Simulation summary

Formula	Symmetry	Case	Functional	Result
beta-beryllium monoxide	-	+2% biaxial (001) strain at constant perpendicular cell length	r2SCAN	E(ε) − E(0) 8.268 meV atom⁻¹; average in-plane normal stress (+ tensile, − compressive) 9.058 GPa
Co4Fe3Pt	Cmmm	uniaxial strain ε = -2.4% along [001]	MACE-MPA-0 (machine-learned potential)	E(ε) − E(0) 2.068 meV atom⁻¹; uniaxial stress (tension positive) -2.067 GPa